| compound | symmetry | functional | electron band mass [m_e] |
|---|---|---|---|
| dry ice (CO2) | - | LDA | 0.79 |
| Cd2Mg6S5Te3 | P3m1 | TASK | 0.40 |